Formula, Symmetry, Method, Result
Ca4Te3I2, "C2/m, No. 12", r2SCAN+rVV10, Vzz(I) 8.28 ×10²¹ V/m²; EFG asymmetry (I) 0.19; magnitude of CQ(I) 138 MHz; frequency of the uppermost I NQR line 41.0 MHz
Rb2HAsO4·2H2O, "P21/c, No. 14", r2SCAN shifted to the HSE06 gap, index of refraction for c-polarized light (589 nm) 1.54; real part of the refractive index for E ∥ b at 589 nm 1.55; index of refraction for 589 nm light polarized perpendicular to the bc-plane 1.57